Simulation summary

compound & symmetry & system & theory & N(E) within ~0.2 eV of E_F [states/eV per atom] \\
\hline
hafnium tungsten oxide (Hf₃WO₈) & Cmmm, orthorhombic & (100) surface, 6.8 Å thin film & PBE & 0.382 \\